{"formula": "TiZrPb2O6", "sg": "R3m, rhombohedral", "case": "Pt_i, optimal growth conditions for doping, Pt at 0 eV on a chemical-potential scale where the pure element is 0", "xc": "r2SCAN with HSE06 band edges", "remark": "a lower state may be missing; an unsure finite-size correction; not checked against measurements", "formation energy with Fermi level at valence band top (charge +5) [eV]": -3.68}
{"formula": "normal spinel Al2MgO4", "case": "Ta_i, optimal growth conditions for doping, Ta at 0 eV on a chemical-potential scale where the pure element is 0", "xc": "r2SCAN with HSE06 band edges", "remark": "a lower state may be missing; an unsure finite-size correction; not checked against measurements", "formation energy with Fermi level at valence band top (charge +5) [eV]": -10.95, "formation energy with Fermi level at valence band top (charge +4) [eV]": -8.26, "formation energy with Fermi level at valence band top (charge +3) [eV]": -4.62, "formation energy with Fermi level at valence band top (charge -3) [eV]": 33.80, "formation energy with Fermi level in mid gap [eV]": 6.10}
{"formula": "Zn3MgSe4", "sg": "P-43m, cubic", "case": "Ar_i, ordered alloy, chemical potentials referenced to the elemental phases", "xc": "HSE06", "remark": "a lower state may be missing; the guest may have taken a host atom's site; not checked against measurements", "formation energy with Fermi level at valence band top (charge +2) [eV]": 2.13}
{"formula": "SnZn2O4", "sg": "P4122, tetragonal", "case": "La_Sn, under the most favourable growth conditions for the dopant, Δμ_La = -8.19 eV and Δμ_Sn = -3.41 eV relative to the elemental phases", "xc": "r2SCAN with HSE06 band edges", "remark": "a lower state may be missing; not checked against measurements", "formation energy with Fermi level at valence band top (charge +1) [eV]": 3.82}
{"formula": "zinc-blende ZnS", "sg": "F-43m", "case": "Y on Zn's site, in the growth that favours it most, with chemical potentials relative to the elements of -3.08 eV for Y and 0 eV for Zn", "xc": "r2SCAN with HSE06 band edges + a hydrogenic model with r2SCAN's band mass", "remark": "not checked against measurements", "formation energy with Fermi level at valence band top (charge 0) [eV]": 2.88}
{"formula": "ceria (CeO2)", "sg": "Fm-3m, cubic", "case": "K_Ce, under the most favourable growth conditions for the dopant, Δμ_K = -1.8 eV and Δμ_Ce = -8.97 eV relative to the elemental phases", "xc": "r2SCAN with HSE06 band edges", "remark": "not checked against measurements", "formation energy with Fermi level at valence band top (charge +1) [eV]": 3.83, "formation energy with Fermi level at valence band top (charge 0) [eV]": 4.97, "formation energy with Fermi level at valence band top (charge -1) [eV]": 6.01, "formation energy with Fermi level at valence band top (charge -3) [eV]": 8.36, "formation energy with Fermi level in mid gap [eV]": 2.92}
{"formula": "As2Se3", "sg": "C2/m, monoclinic", "case": "Co_i, Co chemical potential of 0 eV relative to its elemental reference", "xc": "r2SCAN+rVV10 with HSE06 band edges", "remark": "a lower state may be missing; not checked against measurements", "formation energy with Fermi level at valence band top (charge +3) [eV]": -0.18, "formation energy with Fermi level at valence band top (charge +2) [eV]": -0.13, "formation energy with Fermi level at valence band top (charge +1) [eV]": -0.05, "formation energy with Fermi level at valence band top (charge 0) [eV]": 0.76, "formation energy with Fermi level at valence band top (charge -1) [eV]": 1.80, "formation energy with Fermi level in mid gap [eV]": 0.48}
{"formula": "BiSbTe3", "sg": "P2/m, monoclinic", "case": "Y_Sb, alloy with ordered site occupancies, growth conditions best suited to forming the defect, μ_Y − μ_Y(elemental) = -4.07 eV, μ_Sb − μ_Sb(elemental) = -0.18 eV", "xc": "r2SCAN+rVV10 with HSE06 band edges", "remark": "an unsure finite-size correction; not checked against measurements", "formation energy with Fermi level at valence band top (charge 0) [eV]": 0.23, "formation energy with Fermi level in mid gap [eV]": 0.23}
{"formula": "Al3GaP4", "sg": "P-43m, cubic", "case": "N_i, alloy with ordered site occupancies, growth conditions best suited to forming the defect, μ_N − μ_N(elemental) = -1.76 eV", "xc": "r2SCAN with HSE06 band edges", "remark": "a lower state may be missing; not checked against measurements", "formation energy with Fermi level at valence band top (charge +2) [eV]": 2.95, "formation energy with Fermi level at valence band top (charge +1) [eV]": 2.99, "formation energy with Fermi level at valence band top (charge 0) [eV]": 3.40, "formation energy with Fermi level at valence band top (charge -1) [eV]": 4.94, "formation energy with Fermi level at valence band top (charge -3) [eV]": 10.35, "formation energy with Fermi level in mid gap [eV]": 3.40}
{"formula": "AlGa7As8", "sg": "F-43m, cubic", "case": "Li_Al, alloy with ordered site occupancies, growth conditions best suited to forming the defect, μ_Li − μ_Li(elemental) = -1.15 eV, μ_Al − μ_Al(elemental) = -1.23 eV", "xc": "r2SCAN with HSE06 band edges", "remark": "not checked against measurements", "formation energy with Fermi level at valence band top (charge -2) [eV]": 2.50, "formation energy with Fermi level in mid gap [eV]": 1.02}
{"formula": "Si2CN4", "sg": "Aea2, orthorhombic", "case": "Ir_Si, using elemental reference phases for the atomic chemical potentials", "xc": "HSE06", "remark": "a hybrid suits this metal reservoir poorly; not checked against measurements", "formation energy with Fermi level at valence band top (charge -3) [eV]": 18.85, "formation energy with Fermi level at valence band top (charge -4) [eV]": 24.27}
{"formula": "Al7GaN8", "sg": "Cm, monoclinic", "case": "Ba_Al, ordered alloy, substitution at a 2a site surrounded by 4 nitrogen atoms on average 1.90 Å away, grown to best favour this substitution, with barium and aluminum chemical potentials of -1.44 and -2.23 eV referenced to the pure elements", "xc": "r2SCAN with HSE06 band edges + a polaron self-interaction correction", "remark": "not converged with the cell's size; not checked against measurements", "formation energy with Fermi level at valence band top (charge 0) [eV]": 6.65}
{"formula": "LiNbO3-type TaLiO3", "case": "Fe_Ta, under the most favourable growth conditions for the dopant, Δμ_Fe = -2.65 eV and Δμ_Ta = -8.51 eV relative to the elemental phases", "xc": "r2SCAN with HSE06 band edges", "remark": "not checked against measurements", "formation energy with Fermi level at valence band top (charge +4) [eV]": -1.76, "formation energy with Fermi level at valence band top (charge +2) [eV]": 0.21, "formation energy with Fermi level at valence band top (charge +1) [eV]": 1.21, "formation energy with Fermi level at valence band top (charge 0) [eV]": 2.24, "formation energy with Fermi level at valence band top (charge -1) [eV]": 4.39, "formation energy with Fermi level at valence band top (charge -2) [eV]": 6.45}
{"formula": "HfZrO4", "sg": "P21", "case": "Pt on Zr's site, an ordered alloy, in the growth that favours it most, with chemical potentials relative to the elements of 0 eV for Pt and -9.04 eV for Zr", "xc": "r2SCAN with HSE06 band edges", "remark": "not checked against measurements", "formation energy with Fermi level at valence band top (charge +3) [eV]": -0.93, "formation energy with Fermi level at valence band top (charge +2) [eV]": -0.23, "formation energy with Fermi level at valence band top (charge +1) [eV]": 0.39, "formation energy with Fermi level at valence band top (charge 0) [eV]": 1.54, "formation energy with Fermi level at valence band top (charge -1) [eV]": 4.37, "formation energy with Fermi level at valence band top (charge -2) [eV]": 7.44}
{"formula": "Al7BN8", "sg": "Cm, monoclinic", "case": "Mn_B, alloy with ordered site occupancies, growth conditions best suited to forming the defect, μ_Mn − μ_Mn(elemental) = -0.43 eV, μ_B − μ_B(elemental) = -1.72 eV", "xc": "r2SCAN with HSE06 band edges", "remark": "the host itself is unstable; the chemical potentials are unsure; not checked against measurements", "formation energy with Fermi level at valence band top (charge +2) [eV]": -3.44, "formation energy with Fermi level at valence band top (charge +1) [eV]": -2.57, "formation energy with Fermi level at valence band top (charge 0) [eV]": -1.18, "formation energy with Fermi level at valence band top (charge -1) [eV]": 1.12, "formation energy with Fermi level at valence band top (charge -2) [eV]": 6.52, "formation energy with Fermi level at valence band top (charge -3) [eV]": 11.86}
{"formula": "ZnTe", "sg": "F-43m", "case": "Nb on Zn's site, in the growth that favours it most, with chemical potentials relative to the elements of -0.22 eV for Nb and -0.25 eV for Zn", "xc": "r2SCAN+rVV10 with HSE06 band edges", "remark": "not checked against measurements", "formation energy with Fermi level at valence band top (charge +2) [eV]": 1.04, "formation energy with Fermi level at valence band top (charge +1) [eV]": 1.01, "formation energy with Fermi level at valence band top (charge 0) [eV]": 2.47, "formation energy with Fermi level at valence band top (charge -1) [eV]": 4.75, "formation energy with Fermi level in mid gap [eV]": 2.17}
{"formula": "rhombohedral TiBaO3", "case": "Co_i, using elemental reference phases for the atomic chemical potentials", "xc": "HSE06", "remark": "a lower state may be missing; not converged with the cell's size; a hybrid suits this metal reservoir poorly; not checked against measurements", "formation energy with Fermi level at valence band top (charge 0) [eV]": 3.98}
{"formula": "GaSb", "case": "Nb_Ga, under the most favourable growth conditions for the dopant, Δμ_Nb = -0.71 eV and Δμ_Ga = -0.26 eV relative to the elemental phases", "xc": "r2SCAN+rVV10 with HSE06 band edges", "remark": "an unsure finite-size correction; not converged with the cell's size; not checked against measurements", "formation energy with Fermi level at valence band top (charge +1) [eV]": 2.67}
{"formula": "greenockite (CdS)", "case": "Mn_Cd, under the most favourable growth conditions for the dopant, Δμ_Mn = -0.76 eV and Δμ_Cd = 0 eV relative to the elemental phases", "xc": "r2SCAN+rVV10 with HSE06 band edges", "remark": "not checked against measurements", "formation energy with Fermi level at valence band top (charge 0) [eV]": 0.10, "formation energy with Fermi level in mid gap [eV]": 0.10}
{"formula": "ZrPbO3", "sg": "Pbam, orthorhombic", "case": "Bi_Pb, 4h site, 8 O nearest neighbors, mean bond length 2.73 Å, growth limit giving the lowest formation energy, Δμ(Bi) = 0 eV and Δμ(Pb) = -0.35 eV vs. the elemental phases", "xc": "r2SCAN with HSE06 band edges", "remark": "an unsure finite-size correction; not checked against measurements", "formation energy with Fermi level at valence band top (charge -5) [eV]": 17.52}
{"formula": "sellaite (MgF2)", "case": "Nb_Mg, under the most favourable growth conditions for the dopant, Δμ_Nb = 0 eV and Δμ_Mg = -3.05 eV relative to the elemental phases", "xc": "r2SCAN with HSE06 band edges", "remark": "the defect may not keep this charge in a larger cell; not checked against measurements", "formation energy with Fermi level at valence band top (charge -1) [eV]": 12.45}
{"formula": "monoclinic HfO2", "sg": "P21/c, monoclinic", "case": "As_O, Wyckoff 4e, first shell of 3 Hf + 1 O, mean neighbour distance 2.19 Å, atoms exchanged with the pure elements", "xc": "HSE06", "remark": "an unsure finite-size correction; not checked against measurements", "formation energy with Fermi level at valence band top (charge +7) [eV]": -5.95}
{"formula": "Al4Sb3As", "sg": "P-43m, cubic", "case": "N_As, alloy with ordered site occupancies, growth conditions best suited to forming the defect, μ_N − μ_N(elemental) = -2.87 eV, μ_As − μ_As(elemental) = -0.74 eV", "xc": "r2SCAN+rVV10 with HSE06 band edges", "remark": "not checked against measurements", "formation energy with Fermi level at valence band top (charge 0) [eV]": 2.91, "formation energy with Fermi level in mid gap [eV]": 2.91}
{"formula": "GaP", "case": "Mn_i, optimal growth conditions for doping, Mn at -0.48 eV on a chemical-potential scale where the pure element is 0", "xc": "r2SCAN with HSE06 band edges", "remark": "a lower state may be missing; the defect may not keep this charge in a larger cell; not checked against measurements", "formation energy with Fermi level at valence band top (charge -2) [eV]": 8.35}